First-principles data

| crystal | space group | method | shear modulus [GPa] | Young's modulus [GPa] |
|---|---|---|---|---|
| monoclinic Ga2 Ge3 Te2 Zn1 | C2 | r²SCAN | 32 | 80 |